DFT results

[GGA-PBEsol] monoclinic gallium aluminum nitride (GaAlN2) in Cm, No. 8, (010) slab, d_slab = 4.7 Å: calculated band gap = 1.6 eV
[GGA-PBEsol] tetragonal barium nickel tin germanide (BaNiSnGe2) in I4mm, No. 107: calculated band gap = 0.0 eV
[r²SCAN+rVV10+SOC] cubic intermetallic HfZrRuRh in F-43m, No. 216, (110) slab, d_slab = 4.6 Å: calculated band gap = 0.0 eV
[HSE12s] tetragonal intermetallic MgSc3Fe2 in P4/mmm, No. 123, (101) slab, d_slab = 11.9 Å: calculated band gap = 0.0 eV
[HISS] orthorhombic PtGeTe in Pca21, No. 29, (010) slab, d_slab = 12.6 Å: calculated band gap = 0.4 eV
[HSE06] orthorhombic intermetallic CaYZn4 in Immm, No. 71, (100) slab, d_slab = 4.4 Å: calculated band gap = 0.0 eV
[r²SCAN] tetragonal titanium niobium arsenide (TiNb2As) in I-4, No. 82, (100) slab, d_slab = 10.2 Å: calculated band gap = 0.0 eV
[HSE06] BeGeN2, (110) surface slab, ~7 Å thick, indexed on the ordered crystal's axes, outermost Be replaced by Mg: calculated band gap = 2.6 eV